DFT results

formula & symmetry & system & theory & result \\
\hline
AgCd2AlSe4 & Cm & -1.5% uniaxial strain along [100] & HSE06 & calculated band gap 1.3 eV \\
V2Mn3Au & P63/mmc & - & PBEsol & density 10.21 g/cm³; average nearest-neighbor distance ⟨d$_{NN}$⟩ 2.388 Å; a-axis lattice constant 4.630 Å; c 8.124 Å; average nearest-neighbor distance at the 16-coordinate V site 2.809 Å \\
CoRuCuAl2 & P4mm & - & PET-MAD-S 1.6 (machine-learned potential) & mean atomic volume 12 Å³/atom \\
hexagonal NaScSe$_2$ & P6$_3$/mmc, No. 194 & - & PBEsol & density 4.124 g/cm³; average nearest-neighbor distance ⟨d$_{NN}$⟩ 2.773 Å; a-axis lattice constant 3.877 Å; c 13.97 Å; average nearest-neighbor distance at the 6-coordinate Se site 2.845 Å \\
trigonal SnZr$_3$Se$_6$Te$_2$ & P3m1, No. 156 & under an applied pressure of 4.5 GPa & N12-SX & calculated band gap 0.0 eV \\
hexagonal Nb$_4$InSnC$_2$ & P$\bar{6}$m2, No. 187 & - & r2SCAN & electronic density of states near the Fermi level (within about 0.2 eV) 0.464 states/eV per atom; VRH shear modulus G 89.78 GPa; isotropic Young's modulus in the Voigt–Reuss–Hill (VRH) scheme 228.1 GPa; C$_{11}$ 269.9 GPa; C$_{12}$ 92.99 GPa; C$_{13}$ 125.1 GPa \\
monoclinic gallium(III) selenide & - & +2% [001] uniaxial strain & r2SCAN & conduction-band effective mass 0.18 mₑ \\
rhombohedral Pb$_2$IrBiO$_6$ & R$\bar{3}$, No. 148 & - & PBEsol & Debye temperature from elastic constants 277.3 K \\